First-principles data

Crystal & Symmetry & System & Theory & Remark & Surface energy [J/m²] \\
\hline
(1$\bar{1}$1)-oriented Ca$_{32}$Ti$_7$MoN$_{32}$ surface & P1 & - & DFT (r2SCAN) & may be polar & 1.03 \\
(101)-oriented Ba$_3$Al$_2$N$_4$ surface & Pnna & - & DFT (r2SCAN) & - & 0.88 \\
(0001)-oriented Nd$_3$MgIn$_2$ surface & P$\bar{3}$m1 & - & DFT (r2SCAN) & - & 1.02 \\
(211)-oriented BeSnP$_2$ surface & I$\bar{4}$2d & - & r2SCAN+rVV10 & may be polar & 1.22 \\
(100)-oriented K$_2$WO$_4$ surface & C2/m & - & DFT (r2SCAN) & - & 0.28 \\
(11$\bar{2}$2)-oriented GdCo$_3$B$_2$ surface & P6/mmm & - & DFT (r2SCAN) & - & 2.36 \\
(212)-oriented NbCuAl$_2$ surface & P4/mmm & - & DFT (r2SCAN) & - & 2.25 \\
LiIn5O8 & F-43m & (110) surface & r2SCAN+rVV10 & - & 1.34 \\
Ta2Ir & P42/mnm & (101) surface & DFT (r2SCAN) & - & 2.97 \\
LuBiO3 & R3c & (11-23) surface & DFT (r2SCAN) & - & 1.02 \\
(013)-oriented Pd$_4$Au surface & Immm & - & DFT (r2SCAN) & - & 1.53 \\
(110)-oriented TiVO$_4$ surface & C222$_1$ & - & r2SCAN+U+rVV10 & - & 1.09 \\
Tb2MgNi2Cd2 & Cmmm & (111) surface, no spin & DFT (r2SCAN) & - & 1.00 \\
BiRhTe & P213 & (110) surface & DFT (r2SCAN) & - & 1.00 \\
CrF3 & R-3c & (11-26) surface & r2SCAN+U & - & 1.12 \\
ThCo2Ni3 & Cmmm & (110) surface & DFT (r2SCAN) & - & 2.02 \\
Bi$_2$(SeO$_3$)$_2$(SeO$_4$) & C2/c & (310)-oriented surface & r2SCAN+rVV10 & - & 0.42 \\
(10$\bar{1}$4)-oriented HgTl$_2$Te surface & R$\bar{3}$m & - & r2SCAN+rVV10 & - & 0.31 \\
(210)-oriented lambda-LaBO$_3$ surface & - & - & DFT (r2SCAN) & - & 0.84 \\
(11$\bar{1}$)-oriented Zn$_{16}$SnSi$_{16}$Sb$_{31}$ surface & C2 & - & DFT (r2SCAN) & - & 0.63 \\
AgLa₃N(130) surface & Cmcm & - & DFT (r2SCAN) & - & 0.68 \\
(20$\bar{1}$)-oriented Mn$_2$Al$_2$Sb surface & C2/m & - & DFT (r2SCAN) & perhaps lowered by a distortion & 0.77 \\
Pt7Sn & Fm-3m & (111) surface & DFT (r2SCAN) & - & 1.47 \\
(0001)-oriented Fe$_3$InGe$_2$ surface & P6/mmm & - & DFT (r2SCAN) & - & 1.41 \\
A15 V3Ir & Pm-3n & (211) surface & r2SCAN+rVV10 & - & 3.74 \\
(131)-oriented CaTi$_2$O$_4$ surface & Cmcm & - & DFT (PBEsol) & - & 1.20 \\
(100)-oriented Ca$_3$NiTi$_8$F$_{40}$ surface & Cm & - & DFT (r2SCAN) & - & 0.21 \\
LaLuO3 & Pnma & (110) surface & DFT (r2SCAN) & - & 1.44 \\
Fe4GeAs3 & Pm & (011) surface & DFT (r2SCAN) & - & 1.04 \\
In2(CN2)3 & R-3c & (02-21) surface & DFT (r2SCAN) & - & 0.63 \\
(104)-oriented TbMn$_2$Ge$_2$ surface & I4/mmm & - & DFT (r2SCAN) & - & 1.21 \\
Cu3AsS4 & P-43m & (111) surface & DFT (r2SCAN) & - & 0.34 \\